Calculated properties

crystal, symmetry, theory, remark, result
Dy2Tl, P6_3/mmc, DFT-PBE, 4f moments left out, magnetic moment 0.16 μB/atom
Zr4Al11, I4/mmm, DFT (r2SCAN), -, density ρ 4.07 g/cm^3; energy above the convex hull of competing phases 76 meV atom⁻¹; cohesion energy 4.62 eV/atom; DOS(EF) 0.26 per eV per atom
Mn3SbO8, P-42_1m, r2SCAN+U, -, mean atomic volume 10.2 Å3/atom
K2CuPd2O4, Cm, DFT (r2SCAN), -, formation energy from the elements -0.94 eV/atom